Computed values

Co1 Fe7 (P-6m2) was studied in PBEsol, where its ΔEf equals 0.01 eV per atom. Within SevenNet-l3i5 (machine-learned potential), Hf2 Nb1 O8 Zr1 (Pmm2) is found to have a volume per atom of 11.4 A^3/atom.